| crystal | symmetry | case | method | remark | result |
|---|---|---|---|---|---|
| tetragonal La4HfN5 | I4, #79 | - | DFT-r2SCAN | - | formation energy -1.61 eV per atom |
| trigonal AlGeO3 | P-31m, #162 | - | QSGW with the vertex | - | band gap by QSGW with the vertex 7.08 eV; least direct gap by QSGW with the vertex 7.08 eV |
| hexagonal LiAuAl | P-6m2, #187 | - | DFT-r2SCAN | - | formation energy -0.42 eV per atom |
| tetragonal In2SeS2 (2 1 1) surface | I4_1md, #109 | - | r²SCAN+rVV10 | perhaps lowered by a distortion | surface energy 0.56 J/m² |
| L21 Cu2ZrIn (1 1 0) surface | - | - | DFT-r2SCAN | on (110), with the saddle 0.27 eV below the gas | barrier to splitting gaseous NH3 in r2SCAN 0.00 eV |
| monoclinic Na2SrMnV2O8 | P2_1/c, #14 | - | r²SCAN+U | - | computed band gap 2.37 eV |
| monoclinic ZnBeSi2N4 | Pc, #7 | - | DFT-HSE06 | - | computed least direct gap 6.12 eV |
| tetragonal Ba3ZnON2 (1 1 0) surface | P4/mmm, #123 | sites: 1 | the study of adsorption in the RPA (on RPBE's orbitals and r²SCAN+rVV10's structures) | - | adsorption energy of CO in the RPA -1.36 eV |